DFT results

bare molybdenum(110), reaction MoOF4 → MoOF3* + F* at a full inhibitor layer of (dimethylamino)trimethylsilane (bound by SiMe3(NMe2) → SiC5H14N* + ½ H2; 2.0 per nm²), less one molecule per cell,, at a gas pressure of 10 Pa, in a 1.54 nm² simulation cell by transition-state theory on rev-vdW-DF2//r²SCAN+rVV10 (remark: not checked against measurements; an upper limit; with estimated vibrations) -> base-10 logarithm of the reactive sticking coefficient, 400 °C 0.0